Calculations on initially bare GaN(101̄0), after replacing 3.0 N per nm² by 3 F each (in-plane supercell area: 0.99 nm2) with r2SCAN+rVV10 yield a mean Bader charge before the modification (surface Ga bonded to 1 F of the added atoms) of 1.64 e, a mean Bader charge after the modification (surface Ga bonded to 1 F of the added atoms) of 1.75 e, a mean length of the intact back bonds to N before the modification (surface Ga bonded to 1 F of the added atoms) of 1.924 Å and a mean length of the intact back bonds to N after the modification (surface Ga bonded to 1 F of the added atoms) of 1.921 Å.
With r2SCAN+rVV10, we obtain for a hydroxylated bixbyite Y₂O₃(111) slab with 3.1 OH_br per nm² plus 0.5 adsorbed HCl per nm² (in-plane supercell area: 1.94 nm2) a mean Bader charge before the modification (surface O bonded to 1 H of the added atoms) of -1.46 e, a mean Bader charge after the modification (surface O bonded to 1 H of the added atoms) of -1.36 e, a mean length of the intact back bonds to Y before the modification (surface O bonded to 1 H of the added atoms) of 2.211 Å and a mean length of the intact back bonds to Y after the modification (surface O bonded to 1 H of the added atoms) of 2.444 Å.
With r2SCAN+rVV10, we obtain for diamond(100)(2×1) + 19.8 Cl/nm², adsorbed on the bare symmetric-dimer surface (in-plane supercell area: 1.01 nm2) (remark: a rebuilt layer, which a real surface needn't reach; r2SCAN+rVV10's magnetism here may be an artefact) a mean Bader charge before the modification (lifted surface C bonded to 1 Cl of the added atoms) of 0.01 e, a mean Bader charge after the modification (lifted surface C bonded to 1 Cl of the added atoms) of 0.14 e, a mean length of the intact back bonds to C before the modification (lifted surface C bonded to 1 Cl of the added atoms) of 1.507 Å and a mean length of the intact back bonds to C after the modification (lifted surface C bonded to 1 Cl of the added atoms) of 1.461 Å.
With r2SCAN+rVV10, we obtain for fluorinated anatase TiO2(001), with 4.7 terminal F per nm², after adsorbing 0.8 HF per nm² (1.28 nm² cell) (remark: a rebuilt layer, which a real surface needn't reach) a mean Bader charge before the modification (surface Ti bonded to 1 F of the added atoms) of 2.34 e, a mean Bader charge after the modification (surface Ti bonded to 1 F of the added atoms) of 2.41 e, a mean length of the intact back bonds to O before the modification (surface Ti bonded to 1 F of the added atoms) of 1.915 Å and a mean length of the intact back bonds to O after the modification (surface Ti bonded to 1 F of the added atoms) of 1.947 Å.
Calculations on hydroxylated monoclinic ZrO2(001), with 7.5 bridging OH per nm², after adsorbing 3.7 HCl per nm² (1.07 nm² cell) with r2SCAN+rVV10 yield a mean Bader charge before the modification (surface Zr bonded to 1 Cl of the added atoms) of 2.65 e, a mean Bader charge after the modification (surface Zr bonded to 1 Cl of the added atoms) of 2.68 e, a mean length of the intact back bonds to O before the modification (surface Zr bonded to 1 Cl of the added atoms) of 2.110 Å and a mean length of the intact back bonds to O after the modification (surface Zr bonded to 1 Cl of the added atoms) of 2.153 Å.
Calculations on AlN(10-10), with one OH on each top Al and one H on each top N, after replacing 6.5 OH per nm² by Br (0.93 nm² cell) with r2SCAN+rVV10 (remark: the starting surface has a lower form) yield a mean Bader charge before the modification (surface Al bonded to 1 Br of the added atoms) of 2.52 e, a mean Bader charge after the modification (surface Al bonded to 1 Br of the added atoms) of 2.47 e, a mean length of the intact back bonds to N before the modification (surface Al bonded to 1 Br of the added atoms) of 1.893 Å and a mean length of the intact back bonds to N after the modification (surface Al bonded to 1 Br of the added atoms) of 1.892 Å.
Calculations on initially clean, unterminated 4H-SiC(112̄0) after adsorbing 14.9 nm⁻² of O (in-plane supercell area: 1.07 nm2) with r2SCAN+rVV10 (remark: a lower structure may exist; a rebuilt layer, which a real surface needn't reach) yield a mean Bader charge before the modification (surface Si bonded to 1 O of the added atoms) of 2.91 e, a mean Bader charge after the modification (surface Si bonded to 1 O of the added atoms) of 2.99 e, a mean length of the intact back bonds to C before the modification (surface Si bonded to 1 O of the added atoms) of 1.887 Å and a mean length of the intact back bonds to C after the modification (surface Si bonded to 1 O of the added atoms) of 1.900 Å.
Calculations on Ge(100)-(2×1), with one H on each dimer atom, after replacing 4.7 H per nm² by Cl (1.28 nm² cell) with r2SCAN+rVV10 yield a mean Bader charge before the modification (surface Ge bonded to 1 Cl of the added atoms) of 0.31 e, a mean Bader charge after the modification (surface Ge bonded to 1 Cl of the added atoms) of 0.50 e, a mean length of the intact back bonds to Ge before the modification (surface Ge bonded to 1 Cl of the added atoms) of 2.463 Å and a mean length of the intact back bonds to Ge after the modification (surface Ge bonded to 1 Cl of the added atoms) of 2.471 Å.
Calculations on originally adsorbate-free Si(111) in the (2×2) adatom/rest-atom reconstruction, with 10.4 H nm⁻² added by adsorption (in-plane supercell area: 1.53 nm2) with r2SCAN+rVV10 (remark: a rebuilt layer, which a real surface needn't reach) yield a mean Bader charge before the modification (surface Si bonded to 1 H of the added atoms) of -0.02 e.
Calculations on β-Si₃N₄(101̄0) (4.5 NH₂/nm², 4.5 NH/nm²) after uptake of 3.0 HCl/nm² (in-plane supercell area: 1.32 nm2) with r2SCAN+rVV10 yield a mean Bader charge before the modification (surface Si bonded to 1 Cl of the added atoms) of 3.21 e, a mean Bader charge after the modification (surface Si bonded to 1 Cl of the added atoms) of 3.17 e, a mean length of the intact back bonds to N before the modification (surface Si bonded to 1 Cl of the added atoms) of 1.733 Å and a mean length of the intact back bonds to N after the modification (surface Si bonded to 1 Cl of the added atoms) of 1.719 Å.
Calculations on initially clean InP(110) after adsorption of 0.7 O atoms per nm² (in-plane supercell area: 1.47 nm2) with r2SCAN+rVV10 (remark: this coverage is unstable against its neighbours, or a lower structure was missed) yield a mean Bader charge before the modification (surface P bonded to 1 O of the added atoms) of -0.82 e, a mean Bader charge after the modification (surface P bonded to 1 O of the added atoms) of 0.61 e, a mean length of the intact back bonds to In before the modification (surface P bonded to 1 O of the added atoms) of 2.528 Å and a mean length of the intact back bonds to In after the modification (surface P bonded to 1 O of the added atoms) of 2.572 Å.
With r2SCAN+rVV10, we obtain for Rh(100) slab, initially bare, with Cl surface coverage of 10.5 atoms per square nanometre (in-plane supercell area: 1.15 nm2) (remark: its electronic state is in doubt; r2SCAN+rVV10's magnetism here may be an artefact) a mean Bader charge before the modification (surface Rh bonded to 2 Cl of the added atoms) of -0.04 e, a mean Bader charge after the modification (surface Rh bonded to 2 Cl of the added atoms) of 0.26 e, a mean length of the intact back bonds to Rh before the modification (surface Rh bonded to 2 Cl of the added atoms) of 2.650 Å and a mean length of the intact back bonds to Rh after the modification (surface Rh bonded to 2 Cl of the added atoms) of 2.673 Å.
With r2SCAN+rVV10, we obtain for a hydroxylated tetragonal SrTiO₃(001) surface with SrO termination in reconstructed form, carrying OH that bridge two Sr and lattice OH, after 6.6 HF per nm² have adsorbed (in-plane supercell area: 1.21 nm2) (remark: a rebuilt layer, which a real surface needn't reach) a mean Bader charge before the modification (surface Sr bonded to 1 F of the added atoms) of 1.63 e, a mean Bader charge after the modification (surface Sr bonded to 1 F of the added atoms) of 1.67 e, a mean length of the intact back bonds to O before the modification (surface Sr bonded to 1 F of the added atoms) of 2.602 Å and a mean length of the intact back bonds to O after the modification (surface Sr bonded to 1 F of the added atoms) of 2.689 Å.
With r2SCAN+rVV10, we obtain for originally adsorbate-free amorphous Al₂O₃ following an uptake of 2.7 HBr per nm² (in-plane supercell area: 1.11 nm2) (remark: a rebuilt layer, which a real surface needn't reach; one patch of a glass that a learned potential made) a mean Bader charge before the modification (surface Al bonded to 1 Br of the added atoms) of 2.56 e, a mean Bader charge after the modification (surface Al bonded to 1 Br of the added atoms) of 2.55 e, a mean length of the intact back bonds to O before the modification (surface Al bonded to 1 Br of the added atoms) of 1.737 Å and a mean length of the intact back bonds to O after the modification (surface Al bonded to 1 Br of the added atoms) of 1.818 Å.
With r2SCAN+rVV10, we obtain for initially clean MgO(100) after S-for-O substitution at 5.7 nm⁻² (in-plane supercell area: 1.41 nm2) (remark: a rebuilt layer, which a real surface needn't reach) a mean Bader charge before the modification (lifted surface Mg bonded to 4 S of the added atoms) of 1.74 e and a mean Bader charge after the modification (lifted surface Mg bonded to 4 S of the added atoms) of 1.69 e.